crystal & symmetry & method & remark & energy of mixing from SnO2 and ZrO2 in the P42/mnm structure [meV/atom] \\
\hline
zirconium tin oxide Zr3SnO8 & No. 71 & HSE06 & doubtful: it includes the strain energy of another functional's geometry & 18.58 \\